Computed values

Sc2SrSe4 (101) surface (Pnma, No. 62), top layer Se, then ScSe, Se and Se and, on the other side, top layer Se, then ScSe / r²SCAN+rVV10 / average surface energy of the two slab faces: 0.81 J/m^2 / mean tensile surface stress τ (in-plane average): 0.6 N/m